{"formula": "amorphous HfO2 with 6.7×10¹⁴ OH/cm²", "case": "H2O adsorbed on a full inhibitor layer of 2,2,6,6-tetramethyl-3,5-heptanedione (enol) (bound by Hthd + OH* → C11H19O2* + H2O; 1.7 per nm²), 1.19 nm² supercell", "xc": "ωB97M-V//r2SCAN+rVV10", "remark": "r2SCAN+rVV10 missed its lab check on layers' densities and losses; one patch of a glass that a learned potential made", "non-dissociative adsorption energy (negative if bound) [eV]": -1.16}